Calculated properties

With LDA, we obtain for tetragonal Zn4HfSiO8 in I-4 (remark: doubtful) a directionally averaged hole effective mass (harmonic mean) of 2.774 m₀.
Calculations on Hf3ZrO8 in P-4m2 (+1.6% biaxial strain in the (100) plane, other dimensions held) with AM05 yield a directionally averaged hole effective mass (harmonic mean) of 1.191 m₀.
With PBE, we obtain for monoclinic BaPS3 in P21/c a directionally averaged hole effective mass (harmonic mean) of 1.314 m₀.
Calculations on orthorhombic ordered ZnS0.6Se0.2Te0.2 in Imm2 with PBEsol (remark: doubtful) yield a directionally averaged hole effective mass (harmonic mean) of 0.469 m₀.
With LAK, we obtain for La2YAl3O9 in P4/mmm (+1.5% biaxial strain in the (001) plane, other dimensions held) (remark: doubtful) a directionally averaged hole effective mass (harmonic mean) of 0.962 m₀.
With PBE, we obtain for orthorhombic ordered In0.8Ga0.2P in Imm2 a directionally averaged hole effective mass (harmonic mean) of 0.103 m₀.
Calculations on Ba2LaTaO6 in C2/m (+2% biaxial strain in the (001) plane, other dimensions held) with RPBE yield a directionally averaged hole effective mass (harmonic mean) of 2.250 m₀.
With PBE, we obtain for Nb2O5 in Pmmn (+0.75% biaxial strain in the (010) plane) a directionally averaged hole effective mass (harmonic mean) of 2.166 m₀.
With PBE+D3(BJ), we obtain for tetragonal SnZnO2 in P4mm (remark: doubtful) a directionally averaged hole effective mass (harmonic mean) of 1.079 m₀.
Calculations on calcite-type GaBO3 (+2% biaxial strain in the (10-10) plane) with PBEsol (remark: doubtful) yield a directionally averaged hole effective mass (harmonic mean) of 1.307 m₀.
With r2SCAN, we obtain for monoclinic MgTiO3 in C2/m (+1% biaxial strain in the (001) plane) a directionally averaged hole effective mass (harmonic mean) of 2.585 m₀, a total energy per atom referenced to zero strain of 1.809 meV/atom and a mean biaxial stress (tension positive) of 2.773 GPa.
With PBE, we obtain for tetragonal ordered InP0.8As0.2 in I-4 (remark: doubtful: the gap is so narrow that the bands may be inverted) a directionally averaged hole effective mass (harmonic mean) of 0.063 m₀.
Calculations on monoclinic LiBiO3 in C2/c with mBJ (remark: doubtful) yield a directionally averaged hole effective mass (harmonic mean) of 2.866 m₀.
Calculations on spinel Y2CdS4 (at 1.5 GPa) with r2SCAN yield a directionally averaged hole effective mass (harmonic mean) of 0.560 m₀.
Calculations on orthorhombic CSi2O6 in C222 with PBE (remark: doubtful) yield a directionally averaged hole effective mass (harmonic mean) of 2.442 m₀.
With PBE, we obtain for monoclinic ordered ScIn0.5Ga0.5O3 in Cm (-1.5% uniaxial strain along [010]) a directionally averaged hole effective mass (harmonic mean) of 2.388 m₀, a total energy per atom referenced to zero strain of 0.677 meV/atom and an applied uniaxial stress (σ > 0 for tension) of -1.551 GPa.
Calculations on tetragonal K2CdF2Br2 in P4/mmm with LDA yield a directionally averaged hole effective mass (harmonic mean) of 0.752 m₀.
With PBE+D3(BJ), we obtain for orthorhombic ordered Mo0.25W0.75S2 in Imm2 a directionally averaged hole effective mass (harmonic mean) of 0.661 m₀.
With PBEsol, we obtain for monoclinic SnSiN2O in Cc (remark: doubtful) a directionally averaged hole effective mass (harmonic mean) of 2.921 m₀.
With PBE, we obtain for tetragonal PbCuOF in P4/nmm a directionally averaged hole effective mass (harmonic mean) of 2.869 m₀.
Calculations on trigonal Ga3Al3P5As in P3m1 (+1% biaxial strain in the (0001) plane, other dimensions held) with PBEsol yield a directionally averaged hole effective mass (harmonic mean) of 0.322 m₀, a total energy per atom referenced to zero strain of 2.451 meV/atom and a mean biaxial stress (tension positive) of 1.978 GPa.
With PBEsol, we obtain for trigonal Mg2SiO4 in P-3m1 (+2% uniaxial strain along [0001], other dimensions held) a directionally averaged hole effective mass (harmonic mean) of 3.212 m₀, a total energy per atom referenced to zero strain of 4.345 meV/atom and an applied uniaxial stress (σ > 0 for tension) of 6.590 GPa.
Calculations on Na3YF6 in Fm-3m with r2SCAN (remark: doubtful) yield a directionally averaged hole effective mass (harmonic mean) of 4.459 m₀.
Calculations on 1T-HfS2 in P-3m1 (+1.5% biaxial strain in the (0001) plane) with PBE yield a directionally averaged hole effective mass (harmonic mean) of 0.656 m₀.
With PBEsol, we obtain for cubic La2Zr2O7 in Fd-3m (remark: doubtful) a directionally averaged hole effective mass (harmonic mean) of 0.802 m₀.
Calculations on orthorhombic ordered AlP0.25Sb0.75 in Amm2 with PBEsol+D3 (remark: doubtful: the gap is so narrow that the bands may be inverted) yield a directionally averaged hole effective mass (harmonic mean) of 0.173 m₀.
Calculations on orthorhombic LuScAl2O6 in Imm2 with PBEsol yield a directionally averaged hole effective mass (harmonic mean) of 1.212 m₀.
With r2SCAN, we obtain for cubic Na3CuBr4 in P-43m (remark: doubtful) a directionally averaged hole effective mass (harmonic mean) of 4.802 m₀.
Calculations on monoclinic Li2MnO2F in Cc (+1% biaxial strain in the (001) plane) with PBEsol (remark: doubtful: the gap is so narrow that the bands may be inverted) yield a directionally averaged hole effective mass (harmonic mean) of 1.552 m₀.
Calculations on rhombohedral ordered Mg0.2Zn0.8Te in R3m with r²SCAN+D3(BJ) yield a directionally averaged hole effective mass (harmonic mean) of 0.279 m₀.
Calculations on monoclinic GaAl2B2N5 in Cm with LDA (remark: doubtful) yield a directionally averaged hole effective mass (harmonic mean) of 0.828 m₀.
With PBEsol, we obtain for orthorhombic ordered CsPbCl1.5Br1.5 in Pmm2 a directionally averaged hole effective mass (harmonic mean) of 0.171 m₀.